Simulation summary

When NbWC2 (Imm2) is calculated with hybrid DFT (HSE06) (remark: doubtful: it includes the strain energy of another functional's geometry), the mixing enthalpy with respect to P-6m2 WC and P-6m2 NbC is 21.84 meV atom⁻¹.